Computed values

compound & system & method & remark & spin-up minus spin-down s-electron count in the atomic PAW sphere [electrons] & n$_{p}$↑ − n$_{p}$↓ within the atomic PAW sphere [electrons] & on-site d spin population (PAW sphere) [electrons] \\
\hline
non-crystalline In–Ga–Zn oxide with [In]:[Ga]:[Zn] = 5:1:6 & Ga atom (neighbours O at 1.79, 1.84 and 1.89 Å; nearest metal Zn at 2.78 Å; 1.64 Å from the defect) with the most spin in its sphere at an O vacancy holding one H (charge 0; as H on metal; the missing O was bonded to 1 In, 1 Ga and 2 Zn; nearest metals Ga at 1.6 Å, In at 2.0 Å, Zn at 2.6 Å, Zn at 2.7 Å and Zn at 2.7 Å) & r²SCAN & a learned potential made the glass; it may ionize in a larger cell; this form is never the stable one in HSE06 & 0.059 & 0.080 & 0.009 \\